Calculated properties

crystal  symmetry  case  theory  remark  result
IrO$_{4}$Ti  -  (110)-cut slab, ~9 Å thick ({100} of the parent tetragonal lattice)  HSE12s  doubtful  electron affinity (EA) 7.24 eV
In3Al2P4As  C2  (100) surface, 13.6 Å film  GGA-PBEsol  -  ionization energy 4.58 eV
CuTeY$_{2}$  Cmcm, #63  (110)-oriented surface, 7.9 Å thin film  GGA-PBEsol  -  surface energy γ 1.15 J/m²
Ta2CrSe6  C2/m  sheet, 1 layer  HSE  -  work function Φ 4.93 eV
Co$_{7}$Ge$_{4}$  P$\bar{6}$m2, #187  -  TM  -  density of states within about 0.4 eV of the Fermi energy 1.034 states/eV per atom; spin polarization near E$_{F}$ -27.33 %; largest on-site spin moment 1.111 μ_B
Bi$_{3}$In$_{4}$  R$\bar{3}$, #148  neutral Bi-on-In antisite (site 1 of 3), 28 atoms per supercell  r²SCAN+SOC  -  density of states within about 0.4 eV of the Fermi energy 0.477 states/eV per atom
chalcopyrite magnesium germanium phosphide  -  Hf dopant on a Mg site, 1 of 8 replaced  r²SCAN  doubtful  total magnetization of the cell 1.954 μ_B; largest on-site spin moment 0.515 μ_B
Pd$_{2}$Ta$_{3}$  I4/mmm, #139  neutral vacant Ta site (next to 5 Pd and 9 Ta), 25 atoms per supercell  r²SCAN  -  average outward movement of the atoms coordinating the defect site -0.048 Å; largest displacement magnitude among host-lattice atoms 0.242 Å
AsInS$_{3}$  -  nanosheet  r²SCAN  -  ionization energy 6.04 eV
FeIr2Pd  R3m  (11-20) surface, 4.0 Å film  GGA-PBEsol  -  average nearest-neighbor distance 2.511 Å; slab thickness between the outermost nuclei 2.748 Å; shortest interatomic distance d$_{min}$ 2.412 Å
GdNiZn  P31m, #157  Ag dopant on a Ni site (9-fold site), 1 of 9 replaced  GGA-PBEsol  -  cell parameter a 6.971 Å; c-axis lattice parameter 3.788 Å; average distance from the dopant site to its 9 nearest neighbors 2.883 Å; change in cell volume per atom 2.177 %
CuNiSi$_{2}$Y  I$\bar{4}$m2, #119  (100)-oriented surface, 11.8 Å thin film  r²SCAN+rVV10  -  density of states within about 0.2 eV of the Fermi energy 0.496 states/eV per atom
lithium niobate-type zinc metagermanate  -  Mn dopant on a Zn site, 1 of 8 replaced  r²SCAN  -  substitution energy -0.51 eV
STeZn$_{2}$  R3m, #160  neutral vacant Te site (site 2 of 2), supercell size: 32 atoms, reference: pure elements  r²SCAN  -  energy of formation 3.01 eV
Hg2Zn3Se2Te3  R3m  (11-20) surface, 8.6 Å film  r²SCAN  -  ionization energy 5.54 eV
AuInNi$_{2}$  P4/mmm, #123  neutral In-on-Au antisite, 32 atoms per supercell  rMS-RPBEl  doubtful: the average over energy may be far from the value at the Fermi level itself, and can even change the other way  density of states within about 0.4 eV of the Fermi energy 0.463 states/eV per atom
Nb$_{3}$Te  Pm$\bar{3}$n, #223  Cd dopant on a Nb site, 1 of 24 replaced  PET-OMat-S (machine-learned potential)  -  substitution energy 1.76 eV
KP$_{2}$Rh$_{2}$  I4/mmm, #139  (100)-oriented surface, 3.9 Å thin film  GGA-PBEsol  -  density of states within about 0.2 eV of the Fermi energy 0.855 states/eV per atom
AlAsGa$_{7}$P$_{7}$  Cm, #8  Ge dopant on a P site (site 1 of 7), 1 of 14 replaced  r²SCAN  -  substitution energy 1.68 eV
CuRh2Sn2  Pmma  -  r²SCAN  -  cell parameter a 5.500 Å; unit-cell edge length b 4.148 Å; c-axis lattice parameter 7.517 Å
Cd$_{3}$Hg$_{2}$Se$_{2}$Te$_{3}$  Cm, #8  (010)-oriented surface, 4.5 Å thin film  GGA-PBEsol  -  electron affinity (EA) 3.76 eV
B$_{4}$Ta$_{3}$  Immm, #71  W dopant on a Ta site (7-fold site), 1 of 15 replaced  r²SCAN  -  cell parameter a 3.131 Å; unit-cell edge length b 3.277 Å; c-axis lattice parameter 13.99 Å; average distance from the dopant site to its 7 nearest neighbors 2.382 Å; change in cell volume per atom -0.524 %
Zr₂MoRh  Fm3̄m, No. 225  neutral Zr antisite on the Rh site, 32 atoms per supercell  r²SCAN-L  doubtful  density of states within about 0.4 eV of the Fermi energy 0.731 states/eV per atom
Br$_{6}$InRh  C2, #5  -  rev-vdW-DF2  -  CBM effective mass 1.73 m0
As$_{2}$Ga$_{7}$InSb$_{6}$  P1, #1  neutral vacant Sb site (site 1 of 6), supercell size: 32 atoms, reference: pure elements  r²SCAN+SOC  doubtful: it includes the strain energy of another functional's geometry  energy of formation 3.08 eV
Nb$_{2}$Pd$_{9}$Y  I4/mmm, #139  neutral Y-on-Pd antisite (site 3 of 4), supercell size: 24 atoms, reference: pure elements  HSE  doubtful: it includes the strain energy of another functional's geometry  energy of formation 1.43 eV
InPY$_{2}$  R$\bar{3}$m, #166  -  HSE  -  density of states within about 0.2 eV of the Fermi energy 0.368 states/eV per atom; Fermi velocity averaged over the Fermi surface 6.502 10⁵ m/s
FeGaZr$_{4}$  P4/mcc, #124  (110)-oriented surface, 13.7 Å thin film  HSE  -  density of states within about 0.2 eV of the Fermi energy 0.649 states/eV per atom
beta-lithium orthotantalate  -  Ru dopant on a Ta site, 1 of 4 replaced  r²SCAN+D3(BJ)-ATM  doubtful: differences from other cells or methods may come from unequal k-meshes, smearings or other settings  largest on-site spin moment 1.675 μ_B
Ni$_{2}$Pt$_{7}$  P$\bar{3}$1m, #162  (11$\bar{2}$0)-oriented surface, 9.4 Å thin film  r²SCAN  -  net spin moment 0.49 μB per atom
Li2ThBr6  P-31m  -  LDA (VWN)  doubtful  directional harmonic mean hole mass ⟨1/m$_{h}$*⟩⁻¹ 1.248 m0
Ti6GeSi2  P31m  neutral Ge vacancy, 54-atom cell  r²SCAN+SOC  -  density of states within about 0.4 eV of the Fermi energy 0.684 states/eV per atom